Calculated properties

r²SCAN+D3(BJ)-ATM run on NaIrS2 (space group P-3m1) finished: ΔH_f = -0.94 eV per atom
HSE06 hybrid DFT run on post-perovskite CaO3Pt (remark: doubtful: it includes the strain energy of another functional's geometry) finished: ΔH_f = -1.65 eV per atom
r²SCAN+rVV10+SOC run on Br2CsIn (space group R-3m, rhombohedral) finished: ΔH_f = -1.48 eV per atom
r²SCAN+D3(BJ) run on As2OSSe (space group P1, triclinic) finished: ΔH_f = -0.50 eV per atom